## La$_{2}$Pd$_{6}$B (lanthanum palladium boride) (R$\bar{3}$m, no. 166), C at the B position (CB), substitution level 1/4
r2SCAN+D3(BJ) results
electronic density of states near the Fermi level (within about 0.4 eV): 0.307 states/eV per atom

## TiPdGe (titanium palladium germanide) (P$\bar{6}$m2, no. 187), (11$\bar{2}$0) surface, 4.3 Å thick layer
r2SCAN+rVV10 results
electronic density of states near the Fermi level (within about 0.2 eV): 0.938 states/eV per atom

## Ag$_{2}$Cu$_{3}$Al$_{2}$ intermetallic (P3m1, no. 156), Pd at the Ag position (PdAg) (next to 9 Ag and 3 Al), 6.25% Pd substitution
SCAN+rVV10 results
remark: doubtful: differences from other cells or methods may come from unequal k-meshes, smearings or other settings
electronic density of states near the Fermi level (within about 0.4 eV): 0.249 states/eV per atom

## Na$_{5}$InS$_{4}$ (sodium indium sulfide) (P2$_{1}$/m, no. 11), (0 0 1) surface, 15.6 Å thick layer
HISS results
theoretical band gap E$_{g}$: 3.7 eV

## alpha-B (R-3m)
r²SCAN results
a-axis lattice constant: 4.899 angstrom
cell length c: 12.51 angstrom
calculated density: 2.485 g/cm³
avg. NN distance r$_{NN}$: 1.720 angstrom
minimum distance between any two atoms: 1.667 angstrom
experimental value: a = 4.908, c = 12.567 Å (α-rhombohedral); B (black): density = 2.34 g/cm³

## delafossite InCuO$_{2}$ (R$\bar{3}$m, no. 166), Mn at the In position (MnIn), substitution level 1/7
HSE results
remark: doubtful
theoretical largest energy gap near the Fermi level: 1.340 eV

## La5Ir2 (C2/c), (001) surface, 7.3 Å film
r²SCAN results
workfunction: 2.9 eV

## TiS (titanium sulfide) (I4$_{1}$md, no. 109), (1 1 0) surface, 11.3 Å thick layer
rev-vdW-DF2 results
E$_{vac}$ − E$_{CBM}$: 3.5 eV